Compound	Symmetry	System	Functional	BSE depth of the lowest-energy F K-edge XAS peak below the CBM [eV]	Fluorine K-edge XANES linear dichroic signal [Mb]
GaCCl6F	No. 2	element: F	BSE on r²SCAN	3.1	4.35
NF3	No. 203	element: F	BSE on r²SCAN	9.2	0.00